Relaxed structures from a DFT study of N on Si's site at the C core of the basal 90° Shockley partial in SiC (P63mc)

They can include metastable forms and reference structures, such as a clean host or a free molecule. Learned potentials proposed many of the starting structures, and made any amorphous part.

The defect in the dipole's cell (C448NSi447, charge +1), relaxed in r2SCAN:
896
Lattice="19.5304 -20.1947 -1.4829 17.7455 20.1947 1.5496 0 0 12.3107" pbc="T T T"
C 19.107 -17.97 -0.037
Si 20.902 -17.345 -0.037
C 20.985 -15.452 -0.013
C 15.69 -15.424 -0.016
Si 17.463 -14.801 -0.01
Si 22.776 -14.826 -0.005
C 17.499 -12.908 0.012
C 22.815 -12.922 0.022
Si 15.736 -12.276 0.013
Si 21.041 -12.286 0.02
Si 26.389 -12.313 0.046
C 10.428 -10.416 0.024
C 15.734 -10.395 0.032
C 21.051 -10.391 0.04
Si 13.961 -9.779 0.033
Si 19.271 -9.76 0.04
Si 24.619 -9.747 0.049
C 8.645 -7.959 0.004
Si 10.413 -7.359 0.04
C 31.817 -5.316 0.027
Si 6.948 -4.867 0.008
Si 28.18 -4.575 0.036
C 33.743 -2.811 -0.009
C 28.171 -2.601 0.001
Si 5.384 -2.248 -0.041
Si 31.972 -2.15 -0.024
C 26.399 -10.396 0.052
C 13.936 -7.898 0.051
C 19.247 -7.863 0.06
C 24.615 -7.83 0.065
C 29.975 -7.824 0.052
Si 15.693 -7.259 0.06
Si 21.02 -7.23 0.066
Si 26.399 -7.176 0.066
C 10.395 -5.498 0.066
C 15.636 -5.373 0.086
C 20.964 -5.339 0.088
C 26.383 -5.256 0.081
Si 12.121 -4.818 0.09
Si 17.386 -4.727 0.091
Si 22.735 -4.693 0.096
C 7.121 -2.959 0.149
C 17.265 -2.834 0.117
C 22.616 -2.799 0.126
Si 15.47 -2.217 0.128
Si 20.788 -2.187 0.12
Si 26.224 -2.075 0.132
C 20.573 -0.304 0.14
Si 18.768 0.323 0.13
C 12.012 -2.924 0.16
Si 10.238 -2.413 0.162
C 15.248 -0.332 0.154
Si 13.428 0.284 0.201
Si 24.046 0.368 0.196
C 25.841 -0.22 0.301
C 9.82 -0.558 0.523
C 8.393 -0.425 1.039
C 29.624 -0.195 1.302
C 2.942 -0.317 1.408
Si 4.764 0.301 1.363
Si 31.415 0.386 1.423
C 4.94 2.185 1.427
Si 6.776 2.771 1.441
Si 18.247 -17.333 1.504
C 23.659 -15.472 1.529
C 18.33 -15.441 1.525
Si 14.833 -14.777 1.527
Si 20.11 -14.812 1.53
C 14.856 -12.893 1.549
Si 7.764 -7.387 1.541
C 7.774 -5.541 1.527
C 4.434 -2.877 1.45
C 31.003 -2.758 1.529
N 7.874 -2.582 1.513
Si 2.715 -2.21 1.45
Si 34.676 -2.185 1.524
Si 29.211 -2.051 1.5
C 34.887 -0.291 1.487
Si 36.689 0.333 1.498
C 31.589 2.275 1.497
Si 33.362 2.882 1.51
Si 28.167 3.019 1.525
C 6.822 4.675 1.494
C 28.179 4.868 1.54
Si 29.949 5.45 1.538
Si 10.43 10.44 1.544
C 15.803 12.31 1.53
C 21.103 12.284 1.535
Si 17.586 12.931 1.528
Si 22.873 12.882 1.539
Si 12.244 12.976 1.528
C 17.65 14.825 1.506
C 22.919 14.767 1.52
Si 14.103 15.486 1.502
Si 19.439 15.451 1.502
C 19.566 17.349 1.471
Si 17.819 17.996 1.468
C 20.151 -12.913 1.554
C 25.489 -12.946 1.577
Si 13.091 -12.272 1.55
Si 18.382 -12.283 1.555
Si 23.712 -12.294 1.567
C 13.086 -10.404 1.567
C 18.387 -10.393 1.575
C 23.725 -10.389 1.583
Si 11.311 -9.808 1.565
Si 16.612 -9.765 1.576
Si 21.941 -9.754 1.583
Si 27.291 -9.746 1.594
C 11.296 -7.942 1.576
C 16.584 -7.874 1.596
C 21.926 -7.85 1.602
C 27.297 -7.818 1.602
Si 13.05 -7.298 1.591
Si 18.349 -7.242 1.602
Si 23.706 -7.209 1.607
Si 29.081 -7.169 1.59
C 13.008 -5.421 1.617
C 18.288 -5.354 1.626
C 23.663 -5.31 1.628
C 29.095 -5.235 1.577
Si 9.498 -4.927 1.593
Si 14.744 -4.751 1.628
Si 20.049 -4.714 1.632
Si 30.927 -4.659 1.563
Si 25.444 -4.645 1.631
C 9.295 -3.039 1.639
C 21.248 2.228 1.647
C 26.431 2.389 1.639
Si 12.311 2.777 1.65
Si 17.703 2.838 1.641
Si 22.987 2.875 1.646
C 12.239 4.675 1.605
C 17.615 4.726 1.612
C 22.921 4.76 1.611
Si 8.628 5.29 1.562
Si 14.024 5.335 1.605
Si 19.38 5.364 1.608
Si 24.664 5.428 1.596
C 8.637 7.219 1.555
C 13.993 7.241 1.58
C 19.34 7.257 1.584
C 24.643 7.299 1.578
C 29.954 7.32 1.558
Si 12.206 7.866 1.57
Si 17.559 7.88 1.579
Si 22.868 7.89 1.579
Si 28.18 7.918 1.562
C 12.208 9.779 1.551
C 17.552 9.771 1.558
C 22.856 9.763 1.562
Si 15.777 10.408 1.551
Si 21.089 10.394 1.557
Si 26.397 10.371 1.564
C 14.629 -2.857 1.661
C 19.926 -2.821 1.656
C 25.349 -2.746 1.669
Si 12.848 -2.254 1.682
Si 18.118 -2.201 1.656
Si 23.484 -2.157 1.669
C 17.915 -0.316 1.671
C 23.217 -0.279 1.721
Si 16.105 0.311 1.683
Si 21.417 0.337 1.683
C 10.52 2.085 1.651
C 15.938 2.203 1.651
C 12.573 -0.373 1.766
Si 10.723 0.196 1.923
Si 26.624 0.543 1.883
Si 7.5 0.188 2.73
C 7.101 -2.984 2.818
Si 28.835 0.547 2.806
Si 5.374 -2.25 2.924
C 5.641 -0.364 2.858
C 19.107 -17.97 3.041
Si 20.903 -17.345 3.041
Si 6.941 -4.883 3.027
C 32.242 -0.263 2.976
Si 2.079 0.322 2.956
Si 34.04 0.349 3.02
C 7.69 2.094 2.958
C 2.245 2.212 2.979
C 34.208 2.239 3.046
C 29.01 2.394 3.042
Si 4.055 2.828 2.975
Si 30.769 2.943 3.043
Si 5.931 5.334 3.034
C 14.981 14.842 3.045
C 20.293 14.806 3.046
Si 22.068 15.418 3.043
Si 16.783 15.466 3.04
C 16.905 17.364 3.014
C 20.986 -15.452 3.065
C 15.69 -15.424 3.062
Si 17.463 -14.801 3.068
Si 22.776 -14.826 3.072
C 17.499 -12.908 3.09
C 22.815 -12.922 3.099
Si 15.736 -12.276 3.091
Si 21.041 -12.286 3.098
Si 26.389 -12.313 3.123
C 10.428 -10.417 3.101
C 15.734 -10.395 3.11
C 21.051 -10.391 3.117
C 26.399 -10.396 3.13
Si 13.961 -9.778 3.11
Si 19.271 -9.76 3.118
Si 24.619 -9.747 3.127
C 8.646 -7.96 3.087
C 13.936 -7.897 3.128
C 19.247 -7.863 3.138
C 24.615 -7.83 3.143
C 29.975 -7.824 3.129
Si 10.412 -7.354 3.109
Si 15.693 -7.258 3.137
Si 21.02 -7.23 3.144
Si 26.399 -7.177 3.144
C 10.394 -5.49 3.125
C 31.817 -5.316 3.105
Si 28.18 -4.575 3.114
C 33.743 -2.811 3.069
C 28.171 -2.601 3.079
Si 31.972 -2.15 3.054
Si 9.547 2.696 3.139
C 9.53 4.625 3.118
C 14.936 4.711 3.15
C 25.546 4.831 3.136
C 30.813 4.816 3.071
Si 11.323 5.3 3.134
Si 16.711 5.354 3.146
Si 22.031 5.379 3.146
Si 27.301 5.464 3.09
C 11.311 7.221 3.111
C 16.672 7.252 3.122
C 21.996 7.266 3.122
C 27.295 7.326 3.1
Si 9.532 7.868 3.095
Si 14.886 7.874 3.116
Si 20.22 7.881 3.12
Si 25.52 7.908 3.113
C 9.537 9.789 3.083
C 14.883 9.773 3.094
C 20.208 9.767 3.099
C 25.51 9.77 3.107
Si 13.106 10.418 3.087
Si 18.439 10.402 3.093
Si 23.734 10.375 3.1
C 23.736 12.248 3.081
C 13.129 12.329 3.07
C 18.46 12.299 3.07
Si 14.922 12.945 3.066
Si 20.235 12.915 3.069
C 15.635 -5.373 3.162
C 20.964 -5.339 3.166
C 26.383 -5.256 3.159
Si 12.124 -4.818 3.154
Si 17.386 -4.727 3.168
Si 22.735 -4.693 3.173
C 12.023 -2.932 3.182
C 17.264 -2.834 3.192
C 22.616 -2.799 3.204
Si 10.256 -2.392 3.221
Si 15.47 -2.217 3.2
Si 20.788 -2.187 3.198
Si 26.224 -2.076 3.21
C 15.25 -0.332 3.23
C 20.573 -0.304 3.217
Si 18.768 0.323 3.208
C 13.247 2.173 3.201
C 18.604 2.215 3.184
C 23.867 2.259 3.191
Si 15.023 2.821 3.186
Si 20.357 2.85 3.181
Si 25.571 2.968 3.175
C 20.275 4.736 3.152
Si 13.43 0.284 3.279
Si 24.046 0.368 3.274
C 25.841 -0.22 3.379
C 9.884 -0.564 3.535
C 8.306 -0.564 4.164
C 29.625 -0.195 4.38
Si 4.769 0.291 4.435
C 4.492 -2.88 4.497
Si 7.902 -2.391 4.478
Si 2.743 -2.216 4.513
C 2.948 -0.322 4.481
Si 31.415 0.386 4.501
C 4.944 2.179 4.501
Si 6.781 2.765 4.51
C 19.566 17.349 4.546
Si 17.819 17.996 4.548
C 18.016 19.891 4.518
Si 18.247 -17.333 4.582
C 23.66 -15.474 4.606
C 18.33 -15.442 4.603
Si 14.833 -14.776 4.604
Si 20.111 -14.812 4.608
C 14.856 -12.893 4.626
C 20.151 -12.913 4.632
Si 13.091 -12.271 4.628
Si 18.382 -12.282 4.633
Si 23.712 -12.295 4.644
C 13.085 -10.402 4.645
Si 11.31 -9.805 4.641
C 11.294 -7.937 4.65
Si 7.763 -7.356 4.616
C 7.776 -5.492 4.595
Si 30.927 -4.659 4.641
C 31.004 -2.758 4.607
Si 34.677 -2.185 4.602
Si 29.211 -2.051 4.578
C 34.888 -0.292 4.564
Si 36.69 0.333 4.575
C 31.589 2.275 4.575
Si 33.362 2.881 4.588
Si 28.167 3.02 4.602
C 6.823 4.672 4.569
C 28.179 4.868 4.618
Si 8.628 5.289 4.638
Si 29.949 5.45 4.616
C 8.637 7.219 4.633
C 29.954 7.32 4.636
Si 12.205 7.866 4.648
Si 28.18 7.918 4.64
C 12.208 9.779 4.629
C 17.552 9.771 4.636
C 22.855 9.762 4.642
Si 10.43 10.44 4.622
Si 15.777 10.408 4.629
Si 21.088 10.393 4.635
Si 26.397 10.371 4.646
C 15.803 12.31 4.608
C 21.101 12.282 4.612
Si 17.586 12.931 4.605
Si 22.871 12.878 4.613
Si 12.244 12.976 4.606
C 17.65 14.825 4.583
C 22.914 14.761 4.586
Si 14.103 15.486 4.58
Si 19.439 15.451 4.578
C 25.489 -12.947 4.654
C 18.386 -10.393 4.652
C 23.725 -10.39 4.661
Si 16.611 -9.764 4.653
Si 21.941 -9.754 4.661
Si 27.292 -9.746 4.672
C 16.583 -7.873 4.673
C 21.926 -7.85 4.68
C 27.297 -7.818 4.679
Si 13.048 -7.295 4.667
Si 18.348 -7.242 4.68
Si 23.705 -7.209 4.685
Si 29.081 -7.169 4.667
C 13.005 -5.418 4.69
C 18.288 -5.354 4.703
C 23.663 -5.31 4.706
C 29.095 -5.235 4.655
Si 9.537 -4.917 4.679
Si 14.742 -4.751 4.703
Si 20.049 -4.714 4.709
Si 25.444 -4.645 4.709
C 9.553 -3.087 4.745
C 14.624 -2.858 4.729
C 19.926 -2.821 4.733
C 25.349 -2.746 4.747
Si 12.837 -2.259 4.747
Si 18.118 -2.201 4.733
Si 23.483 -2.157 4.747
C 17.915 -0.316 4.748
C 10.51 2.085 4.726
C 15.937 2.202 4.729
C 21.248 2.228 4.725
C 26.431 2.389 4.716
Si 12.306 2.773 4.726
Si 17.702 2.837 4.719
Si 22.987 2.875 4.724
C 12.238 4.673 4.683
C 17.615 4.726 4.69
C 22.921 4.759 4.689
Si 14.023 5.334 4.682
Si 19.38 5.364 4.686
Si 24.664 5.428 4.674
C 13.993 7.24 4.657
C 19.34 7.257 4.662
C 24.643 7.299 4.656
Si 17.559 7.879 4.657
Si 22.868 7.889 4.658
C 12.567 -0.377 4.839
C 23.217 -0.279 4.799
Si 16.105 0.31 4.761
Si 21.417 0.337 4.761
Si 10.705 0.19 4.974
Si 26.624 0.543 4.961
Si 7.487 0.206 5.822
C 5.624 -0.361 5.948
Si 28.835 0.547 5.883
C 7.016 -2.982 6.045
Si 5.343 -2.252 6.046
Si 2.082 0.319 6.032
C 7.688 2.101 6.041
Si 4.058 2.825 6.05
C 19.108 -17.972 6.118
Si 20.904 -17.347 6.118
C 20.986 -15.453 6.143
C 15.69 -15.424 6.139
Si 17.463 -14.801 6.145
Si 22.777 -14.828 6.149
Si 6.931 -4.857 6.12
C 33.746 -2.811 6.148
Si 31.974 -2.15 6.132
C 32.243 -0.263 6.054
Si 34.042 0.349 6.098
C 2.247 2.21 6.056
C 34.209 2.239 6.124
C 29.01 2.394 6.119
Si 30.769 2.943 6.121
C 30.813 4.817 6.149
Si 5.931 5.332 6.109
C 13.129 12.329 6.148
C 18.461 12.3 6.148
Si 14.922 12.945 6.143
Si 20.236 12.917 6.146
C 14.982 14.842 6.123
C 20.299 14.809 6.12
Si 22.08 15.417 6.116
Si 16.784 15.465 6.118
C 16.906 17.363 6.092
C 17.499 -12.907 6.167
C 22.815 -12.923 6.177
Si 15.735 -12.275 6.169
Si 21.041 -12.286 6.175
Si 26.39 -12.314 6.201
C 10.427 -10.412 6.178
C 15.733 -10.394 6.188
C 21.051 -10.391 6.195
C 26.399 -10.397 6.207
Si 13.96 -9.777 6.187
Si 19.27 -9.759 6.196
Si 24.619 -9.747 6.204
C 8.643 -7.948 6.163
C 13.934 -7.896 6.205
C 19.246 -7.862 6.216
C 24.615 -7.831 6.22
C 29.975 -7.824 6.207
Si 10.415 -7.357 6.192
Si 15.691 -7.257 6.214
Si 21.02 -7.23 6.222
Si 26.399 -7.177 6.222
C 10.405 -5.506 6.214
C 15.634 -5.372 6.238
C 20.963 -5.338 6.244
C 26.383 -5.256 6.236
C 31.817 -5.316 6.182
Si 12.132 -4.818 6.238
Si 17.384 -4.727 6.245
Si 28.18 -4.575 6.192
C 28.171 -2.601 6.157
Si 9.545 2.696 6.216
C 9.529 4.626 6.196
C 14.935 4.71 6.228
C 20.275 4.736 6.23
C 25.546 4.831 6.214
Si 11.322 5.299 6.212
Si 16.711 5.353 6.224
Si 22.031 5.379 6.224
Si 27.301 5.465 6.168
C 11.311 7.22 6.189
C 16.672 7.252 6.199
C 21.995 7.265 6.201
C 27.295 7.327 6.177
Si 9.532 7.867 6.173
Si 14.886 7.874 6.193
Si 20.22 7.881 6.197
Si 25.519 7.909 6.191
C 9.537 9.789 6.161
C 14.883 9.773 6.172
C 20.208 9.766 6.177
C 25.51 9.771 6.186
Si 13.106 10.418 6.165
Si 18.439 10.403 6.171
Si 23.737 10.381 6.177
C 23.738 12.257 6.158
Si 22.734 -4.693 6.251
C 12.073 -2.932 6.285
C 17.262 -2.834 6.268
C 22.615 -2.799 6.282
Si 10.315 -2.404 6.311
Si 15.466 -2.219 6.276
Si 20.786 -2.188 6.276
Si 26.224 -2.075 6.288
C 15.247 -0.334 6.307
C 20.572 -0.304 6.295
Si 18.767 0.322 6.286
C 13.243 2.17 6.277
C 18.604 2.214 6.262
C 23.867 2.259 6.269
Si 15.02 2.819 6.263
Si 20.357 2.85 6.259
Si 25.571 2.969 6.253
Si 13.425 0.279 6.352
Si 24.046 0.368 6.352
C 25.841 -0.22 6.457
C 9.891 -0.572 6.606
C 8.307 -0.559 7.252
C 29.625 -0.195 7.457
Si 4.761 0.294 7.516
C 4.457 -2.877 7.606
Si 7.892 -2.39 7.6
Si 2.729 -2.215 7.606
C 2.941 -0.32 7.564
C 34.89 -0.292 7.642
Si 31.415 0.386 7.579
C 4.942 2.182 7.582
Si 6.778 2.769 7.589
C 6.822 4.674 7.648
C 19.583 17.348 7.617
Si 17.829 17.994 7.62
C 18.019 19.89 7.595
Si 18.247 -17.333 7.659
C 23.66 -15.473 7.685
C 18.33 -15.442 7.68
Si 14.833 -14.776 7.682
Si 20.111 -14.812 7.685
C 14.856 -12.893 7.704
C 20.151 -12.913 7.709
C 25.489 -12.947 7.732
Si 13.091 -12.271 7.706
Si 18.382 -12.282 7.71
Si 23.712 -12.294 7.722
C 13.085 -10.403 7.723
C 18.386 -10.393 7.73
C 23.725 -10.39 7.739
Si 11.311 -9.806 7.721
Si 16.611 -9.764 7.731
Si 21.941 -9.754 7.738
Si 27.292 -9.746 7.75
C 11.296 -7.942 7.732
Si 7.762 -7.349 7.695
Si 13.049 -7.297 7.747
Si 29.081 -7.169 7.745
C 7.774 -5.488 7.68
C 29.095 -5.235 7.732
Si 30.927 -4.659 7.718
C 31.004 -2.759 7.684
Si 34.683 -2.186 7.679
Si 29.211 -2.051 7.655
Si 36.692 0.331 7.653
C 31.589 2.275 7.652
Si 33.362 2.882 7.665
Si 28.167 3.02 7.68
C 28.179 4.869 7.696
Si 8.628 5.288 7.716
Si 29.949 5.451 7.693
C 8.637 7.218 7.711
C 13.992 7.24 7.735
C 19.339 7.257 7.74
C 24.643 7.3 7.734
C 29.953 7.322 7.714
Si 12.205 7.866 7.726
Si 17.559 7.879 7.735
Si 22.869 7.891 7.736
Si 28.179 7.922 7.717
C 12.208 9.778 7.707
C 17.552 9.771 7.713
C 22.856 9.765 7.719
Si 10.431 10.44 7.699
Si 15.778 10.408 7.707
Si 21.088 10.394 7.712
Si 26.395 10.379 7.722
C 15.803 12.31 7.685
C 21.1 12.282 7.69
Si 17.587 12.931 7.683
Si 22.87 12.882 7.692
Si 12.244 12.976 7.684
C 17.653 14.825 7.66
C 22.91 14.761 7.667
Si 14.105 15.486 7.658
Si 19.444 15.451 7.655
C 16.582 -7.872 7.751
C 21.926 -7.85 7.757
C 27.297 -7.818 7.757
Si 18.347 -7.242 7.758
Si 23.705 -7.209 7.762
C 13.01 -5.421 7.774
C 18.286 -5.353 7.781
C 23.663 -5.31 7.783
Si 9.537 -4.918 7.755
Si 14.745 -4.751 7.784
Si 20.047 -4.714 7.787
Si 25.444 -4.645 7.787
C 9.553 -3.087 7.819
C 14.64 -2.858 7.817
C 19.923 -2.821 7.812
C 25.349 -2.746 7.824
Si 12.862 -2.259 7.836
Si 18.113 -2.202 7.812
Si 23.483 -2.157 7.825
C 17.913 -0.317 7.827
Si 16.101 0.308 7.839
Si 21.417 0.337 7.838
C 10.509 2.085 7.804
C 15.935 2.2 7.807
C 21.248 2.228 7.802
C 26.432 2.389 7.794
Si 12.305 2.772 7.804
Si 17.701 2.836 7.797
Si 22.987 2.875 7.802
C 12.237 4.672 7.76
C 17.614 4.725 7.768
C 22.921 4.76 7.767
Si 14.022 5.333 7.76
Si 19.379 5.364 7.764
Si 24.664 5.429 7.752
C 12.571 -0.378 7.92
C 23.217 -0.279 7.877
Si 10.707 0.19 8.04
Si 26.624 0.543 8.038
Si 7.49 0.207 8.892
C 5.626 -0.361 9.028
Si 28.835 0.547 8.961
Si 5.345 -2.252 9.14
C 32.243 -0.263 9.131
Si 2.08 0.319 9.113
C 7.686 2.102 9.121
C 2.246 2.21 9.136
Si 4.057 2.826 9.129
C 19.107 -17.97 9.196
Si 20.903 -17.345 9.195
C 20.986 -15.452 9.22
C 15.69 -15.424 9.217
Si 17.463 -14.801 9.223
Si 22.776 -14.826 9.227
C 17.499 -12.907 9.245
Si 15.735 -12.275 9.246
C 8.642 -7.945 9.242
Si 6.932 -4.853 9.211
C 7.02 -2.977 9.192
C 33.745 -2.811 9.223
C 28.171 -2.601 9.234
Si 31.974 -2.15 9.208
Si 34.042 0.349 9.175
C 34.209 2.239 9.201
C 29.01 2.394 9.197
Si 30.769 2.943 9.199
C 30.813 4.817 9.226
Si 5.931 5.333 9.188
Si 27.301 5.466 9.246
C 9.538 9.789 9.239
C 14.884 9.773 9.249
Si 13.106 10.418 9.243
Si 18.439 10.403 9.248
C 13.13 12.33 9.225
C 18.46 12.299 9.226
C 23.738 12.259 9.236
Si 14.923 12.945 9.221
Si 20.235 12.916 9.224
C 14.984 14.842 9.2
C 20.296 14.807 9.201
Si 22.074 15.419 9.198
Si 16.788 15.465 9.196
C 16.917 17.363 9.17
C 22.815 -12.922 9.255
Si 21.041 -12.286 9.253
Si 26.389 -12.313 9.279
C 10.426 -10.412 9.257
C 15.733 -10.394 9.266
C 21.051 -10.391 9.273
C 26.399 -10.397 9.285
Si 13.96 -9.778 9.266
Si 19.27 -9.759 9.273
Si 24.619 -9.747 9.282
C 13.934 -7.896 9.285
C 19.246 -7.862 9.293
C 24.615 -7.83 9.298
C 29.975 -7.824 9.285
Si 10.415 -7.357 9.271
Si 15.691 -7.257 9.294
Si 21.02 -7.23 9.299
Si 26.399 -7.177 9.299
C 10.405 -5.505 9.295
C 15.633 -5.372 9.321
C 20.963 -5.338 9.321
C 26.383 -5.256 9.314
C 31.817 -5.316 9.26
Si 12.132 -4.818 9.317
Si 17.384 -4.727 9.325
Si 22.734 -4.693 9.329
Si 28.18 -4.575 9.269
C 18.604 2.214 9.339
C 23.867 2.259 9.347
Si 9.542 2.692 9.293
Si 15.02 2.818 9.341
Si 20.357 2.85 9.336
Si 25.571 2.969 9.331
C 9.529 4.623 9.275
C 14.935 4.709 9.305
C 20.275 4.736 9.307
C 25.546 4.831 9.292
Si 11.322 5.298 9.289
Si 16.71 5.353 9.301
Si 22.031 5.38 9.301
C 11.311 7.219 9.267
C 16.671 7.252 9.277
C 21.996 7.266 9.278
C 27.295 7.328 9.255
Si 9.532 7.867 9.25
Si 14.886 7.873 9.271
Si 20.22 7.882 9.275
Si 25.519 7.911 9.268
C 20.208 9.767 9.255
C 25.51 9.775 9.262
Si 23.736 10.383 9.255
C 12.073 -2.932 9.366
C 17.262 -2.834 9.352
C 22.615 -2.799 9.359
Si 10.315 -2.406 9.378
Si 15.465 -2.22 9.364
Si 20.787 -2.188 9.353
Si 26.224 -2.075 9.366
C 15.246 -0.335 9.389
C 20.572 -0.304 9.373
Si 13.424 0.279 9.432
Si 18.767 0.322 9.363
Si 24.047 0.368 9.429
C 13.243 2.169 9.357
C 25.841 -0.22 9.534
C 9.895 -0.574 9.679
C 8.315 -0.554 10.325
C 29.625 -0.195 10.535
C 2.945 -0.322 10.645
Si 4.761 0.291 10.593
Si 18.247 -17.333 10.737
C 4.499 -2.879 10.718
Si 7.906 -2.374 10.733
Si 2.746 -2.217 10.701
Si 29.211 -2.051 10.732
C 34.888 -0.291 10.72
Si 36.689 0.333 10.731
Si 31.415 0.386 10.656
C 4.942 2.18 10.662
C 31.589 2.275 10.729
Si 6.776 2.772 10.665
Si 33.362 2.882 10.742
C 6.823 4.675 10.727
C 17.654 14.825 10.74
C 22.911 14.762 10.748
Si 14.104 15.486 10.735
Si 19.445 15.45 10.736
C 19.586 17.348 10.712
Si 17.83 17.994 10.707
C 18.019 19.89 10.675
C 23.659 -15.472 10.762
C 18.33 -15.441 10.758
Si 14.833 -14.777 10.759
Si 20.11 -14.812 10.763
C 14.856 -12.893 10.781
C 20.151 -12.913 10.787
C 25.489 -12.946 10.81
Si 13.091 -12.272 10.783
Si 18.382 -12.282 10.788
Si 23.712 -12.294 10.8
C 13.085 -10.403 10.801
C 18.386 -10.393 10.808
C 23.725 -10.389 10.816
Si 11.311 -9.806 10.799
Si 16.611 -9.764 10.809
Si 21.941 -9.754 10.816
Si 27.292 -9.746 10.827
C 11.296 -7.94 10.812
C 16.583 -7.873 10.829
C 21.926 -7.85 10.835
C 27.297 -7.818 10.835
Si 7.762 -7.35 10.777
Si 13.048 -7.296 10.827
Si 18.349 -7.242 10.836
Si 23.705 -7.209 10.84
Si 29.081 -7.169 10.823
C 7.773 -5.481 10.769
C 29.095 -5.235 10.81
Si 9.537 -4.918 10.832
Si 30.927 -4.659 10.796
C 31.004 -2.758 10.761
Si 34.677 -2.185 10.756
Si 28.167 3.02 10.758
C 12.236 4.67 10.839
C 17.615 4.726 10.845
C 22.921 4.76 10.844
C 28.179 4.869 10.773
Si 8.629 5.289 10.794
Si 14.022 5.332 10.837
Si 19.38 5.364 10.841
Si 24.664 5.429 10.829
Si 29.949 5.451 10.771
C 8.637 7.218 10.789
C 13.992 7.239 10.813
C 19.339 7.257 10.817
C 24.643 7.3 10.811
C 29.953 7.322 10.791
Si 12.205 7.866 10.803
Si 17.559 7.879 10.812
Si 22.869 7.892 10.813
Si 28.179 7.922 10.795
C 12.208 9.779 10.784
C 17.552 9.771 10.791
C 22.856 9.766 10.797
Si 10.431 10.44 10.777
Si 15.778 10.408 10.784
Si 21.088 10.395 10.79
Si 26.395 10.381 10.8
C 15.804 12.311 10.763
C 21.101 12.283 10.768
Si 17.588 12.932 10.761
Si 22.87 12.884 10.769
Si 12.244 12.976 10.761
C 13.005 -5.417 10.858
C 18.288 -5.354 10.859
C 23.663 -5.31 10.861
Si 14.742 -4.752 10.866
Si 20.049 -4.714 10.865
Si 25.444 -4.645 10.864
C 9.556 -3.083 10.892
C 14.623 -2.858 10.906
C 19.926 -2.821 10.889
C 25.349 -2.746 10.902
Si 12.836 -2.263 10.926
Si 18.118 -2.201 10.89
Si 23.483 -2.157 10.902
C 17.915 -0.316 10.904
Si 16.104 0.31 10.917
Si 21.417 0.337 10.916
C 10.507 2.075 10.89
C 15.937 2.202 10.884
C 21.248 2.228 10.88
C 26.432 2.389 10.872
Si 12.308 2.77 10.884
Si 17.702 2.837 10.874
Si 22.987 2.875 10.879
C 12.566 -0.38 11.006
C 23.217 -0.279 10.954
Si 10.711 0.179 11.109
Si 26.624 0.543 11.116
Si 7.469 0.22 11.922
Si 28.835 0.547 12.038
C 5.635 -0.362 12.108
C 32.242 -0.263 12.209
Si 2.078 0.322 12.19
C 7.687 2.107 12.205
C 2.245 2.212 12.212
Si 4.055 2.829 12.207
C 16.907 17.363 12.246
Si 34.04 0.349 12.253
C 34.208 2.239 12.279
C 29.01 2.394 12.274
Si 30.769 2.943 12.276
C 30.813 4.817 12.304
Si 5.93 5.334 12.267
Si 27.301 5.465 12.323
C 11.311 7.22 12.344
C 27.295 7.327 12.332
Si 9.532 7.867 12.328
Si 14.886 7.874 12.348
Si 25.519 7.909 12.345
C 9.538 9.789 12.316
C 14.883 9.773 12.327
C 20.208 9.767 12.332
C 25.509 9.771 12.338
Si 13.106 10.418 12.32
Si 18.439 10.403 12.326
Si 23.737 10.382 12.333
C 13.129 12.329 12.303
C 18.461 12.3 12.304
C 23.738 12.259 12.315
Si 14.923 12.945 12.299
Si 20.237 12.917 12.303
C 14.982 14.842 12.278
C 20.301 14.809 12.282
Si 22.083 15.418 12.282
Si 16.784 15.465 12.273
C 13.247 2.172 12.434
C 18.604 2.215 12.417
C 23.867 2.259 12.424
Si 9.55 2.698 12.378
Si 15.023 2.821 12.418
Si 20.357 2.85 12.414
Si 25.571 2.969 12.408
C 9.53 4.625 12.353
C 14.936 4.711 12.383
C 20.275 4.736 12.385
C 25.546 4.831 12.369
Si 11.323 5.3 12.368
Si 16.711 5.354 12.379
Si 22.031 5.379 12.379
C 16.672 7.252 12.354
C 21.996 7.266 12.355
Si 20.22 7.882 12.353
C 18.016 19.891 13.752
